Simulation summary

| compound | symmetry | system | method | remark | result |
|---|---|---|---|---|---|
| CrRh2 intermetallic | - | (10-10) slab, about 12 Å thick | DFT (r2SCAN) | doubtful | magnetic moment per atom 0.66 μB/atom |
| Pt2NiCu9 intermetallic | P-3m1 | (0001) facet, 6.3 Å film | r²SCAN+rVV10 | doubtful | work function Φ 5.09 eV |
| braggite (PdPt3S4) | - | I-for-S substitution, 1 in 16 | PBEsol+DMFT | - | maximum PM-phase persistent d-shell moment 0.055 μ_B; highest instantaneous on-site magnetic moment of the d electrons 0.823 μ_B |
| TaPt2SSe5 | Cm | - | SG4 | doubtful: it includes the strain energy of another functional's geometry | formation energy from the elements -0.46 eV atom⁻¹ |
| AuCuIn4 intermetallic | P4/mmm | neutral Cu monovacancy, 24-atom cell, from the pure elements | r²SCAN+SOC | doubtful | defect formation enthalpy ΔHf 0.61 eV |
| WMoCr intermetallic | P3m1 | neutral Cr monovacancy (next to 3 Cr, 5 Mo and 6 W), 36-atom cell | HLE17 | - | DOS within ~0.4 eV of EF 0.748 states/eV per atom |
| NaTl2CrCl6 (sodium thallium chromium chloride) | P-3m1 | (11-20) facet, 13.8 Å film | TASK | - | largest local magnetic moment (spin contribution) 3.194 μ_B |
| Lu2ZrO5 | - | (001) film, about 11 Å thick (on the ordered crystal's own axes), with Y for the outermost Lu | MS1 | - | electron affinity (EA) 0.98 eV |
| Ga5Al7 intermetallic | C2/m | - | MACE-MPA-0 (machine-learned potential) | - | B0 68 GPa |
| Lu3Sc3Ru4Al2 | I4/mmm | - | OFR2 | - | DOS within ~0.4 eV of EF 0.515 states/eV per atom |
| Cu2ZnGeS2Se2 | Fmm2 | neutral interstitial Ar, 40-atom cell, from the pure elements | DFT-PBEsol | - | defect formation enthalpy ΔHf 3.48 eV |
| fergusonite LuNbO4 | C2/c | - | DD-r²SCANH | - | calculated widest gap in the density of states around EF 6.125 eV; calculated E_gap (HOMO-LUMO) 6.125 eV |
| yttrium fluoride | P-3c1 | (0001) facet, 10.4 Å film | HISS+SOC | doubtful: it includes the strain energy of another functional's geometry | γ_surf 0.56 J m⁻² |
| Ru3Ir2Co5 intermetallic | P3m1 | - | DFT (r2SCAN) | doubtful: it includes the strain energy of another functional's geometry | formation energy from the elements 0.08 eV atom⁻¹ |
| Y3CuSiS7 | P6_3 | Br-for-S substitution (site 2 of 3), 1 in 14 | DFT (r2SCAN) | - | substitutional energy 1.85 eV |
| V2S (vanadium sulfide) | P4/nmm | two-dimensional crystal, 1 layer | r²SCAN+D3(BJ) | - | work function Φ 4.34 eV |
| PdNi2S4 (palladium nickel sulfide) | I4_1/amd | Mn-for-Ni substitution, 1 in 8 | AM05 | - | DOS within ~0.4 eV of EF 0.541 states/eV per atom; spin polarization near the Fermi level -8.03 %; net spin magnetic moment per cell 1.827 μ_B; largest local magnetic moment (spin contribution) 1.988 μ_B |
| Hf2TiN2 (hafnium titanium nitride) | C2/m | (001) facet, 22.5 Å film | DFT (r2SCAN) | - | nearest-neighbor distance averaged over all atoms 2.084 Å; slab thickness between the outermost nuclei 21.20 Å; separation of the closest pair of atoms 1.883 Å |
| SrSn2Te3 (strontium tin telluride) | Pmc2_1 | Bi-for-Sn substitution (6-fold site), 1 in 8 | DFT-PBEsol | doubtful: the moment doesn't fit the electron count, so bands are partly filled on this k-mesh | net spin magnetic moment per cell 0.538 μ_B; largest local magnetic moment (spin contribution) 0.096 μ_B |
| ordered Mg0.25Cd0.75B2 | P6/mmm | - | hybrid DFT (HSE06) | doubtful: it includes the strain energy of another functional's geometry | formation energy from the elements 0.38 eV atom⁻¹ |
| CsPSSe2 | Immm | - | r²SCAN+SOC | doubtful: it includes the strain energy of another functional's geometry | formation energy from the elements -0.74 eV atom⁻¹ |
| BaV2CoO8 (barium vanadium cobalt oxide) | P-3 | (10-10) facet, 4.5 Å film | hybrid DFT (HSE06) | doubtful: this k-mesh is coarse for a metal | electron affinity (EA) 6.23 eV |
| Li2O | Fm-3m | Zr substituting for Li, 1 in 32 | SCAN+rVV10 | doubtful: it includes the strain energy of another functional's geometry | substitutional energy 6.96 eV |
| Zn2SnAs3 (zinc tin arsenide) | Cc | (010) facet, 6.1 Å film | DFT (LDA) | doubtful: it includes the strain energy of another functional's geometry | γ_surf 0.86 J m⁻² |